Calculated properties

HSE06 with spin-orbit coupling where it matters, averaged at 300 K, over all directions predicts that Mg4InAsTe4 in Cmc21 (carriers: holes) has an average effective mass of holes with the HSE06 hybrid functional of 1.02 m_0. HSE06 with spin-orbit coupling where it matters, averaged at 300 K, over all directions predicts that ordered AgCuMg0.5Cd0.5SiTe4 in P1 (carriers: holes) has an average effective mass of holes with the HSE06 hybrid functional of 0.48 m_0. HSE06 with spin-orbit coupling where it matters, averaged at 300 K, over all directions gives Al2GeTe in I-42d an average effective mass of holes with the HSE06 hybrid functional of 0.45 m_0. HSE06 with spin-orbit coupling where it matters, averaged at 300 K, over all directions gives AgGePH3I3 in Cc (carriers: holes) an average effective mass of holes with the HSE06 hybrid functional of 0.66 m_0. HSE06 with spin-orbit coupling where it matters, averaged at 300 K, over all directions gives ordered BeSe0.5S0.5 in P63mc an average effective mass of holes with the HSE06 hybrid functional of 0.50 m_0. HSE06 with spin-orbit coupling where it matters, averaged at 300 K, over all directions predicts that AgCuBeGeS4 in I-4 has an average effective mass of holes with the HSE06 hybrid functional of 1.24 m_0. HSE06 with spin-orbit coupling where it matters, averaged at 300 K, over all directions predicts that Tl4ScIn3S8 in Cc (carriers: holes) has an average effective mass of holes with the HSE06 hybrid functional of 1.43 m_0. HSE06 with spin-orbit coupling where it matters, averaged at 300 K, over all directions gives CaMgSe2 in R-3m (carriers: holes) an average effective mass of holes with the HSE06 hybrid functional of 0.69 m_0. HSE06 with spin-orbit coupling where it matters, averaged at 300 K, over all directions gives Sr2CaAl2As2P2 in C2/c (carriers: holes) an average effective mass of holes with the HSE06 hybrid functional of 0.43 m_0. HSE06 with spin-orbit coupling where it matters, averaged at 300 K, over all directions gives CH3NH3TlGe2Cl5F in P1 (carriers: holes) an average effective mass of holes with the HSE06 hybrid functional of 0.73 m_0.